First-principles data

[r2SCAN+rVV10] one adsorbed Cr atom on an Ag(111) substrate: d_min(adatom–Ag) at the saddle point of the lowest-energy hopping path = 2.66 angstrom, adatom height at the transition state of the easiest hop, relative to the clean surface's outermost atom = 2.10 angstrom, Bader partial charge at the lowest-barrier hop's transition state = 0.47 e, abs(μ_spin) on the adatom (Hirshfeld, easiest-hop saddle) = 4.81 μ_B